O vacancy near the interface of amorphous Al<sub>2</sub>O<sub>3</sub> on monolayer MoS<sub>2</sub>, 1.5 Å into the amorphous Al2O3 from interface 1
functional: r2SCAN+rVV10
remark: one site in one model; one charge is only metastable; includes a wider rearrangement of the stack; a lower structure may be missing; the same calculation in HSE06 missed its lab check
Fermi level at the +2/+1 charge-state crossover, relative to the monolayer MoS<sub>2</sub> VBM: 3.16 eV
Fermi level at the +2/0 charge-state crossover, relative to the monolayer MoS<sub>2</sub> VBM: 2.55 eV

extra hydrogen atom in an interstitial position near the boundary between SiO<sub>2</sub> (amorphous) and MoS<sub>2</sub> (monolayer), 0.4 Å into the monolayer MoS2 from interface 2, bonded to 1 O at charge +1, bonded to 1 S at charge -1
functional: HISS
remark: one site in one model; includes a wider rearrangement of the stack; the same calculation in HSE06 missed its lab check
Fermi level at the +1/-1 charge-state crossover, relative to the monolayer MoS<sub>2</sub> VBM: 1.95 eV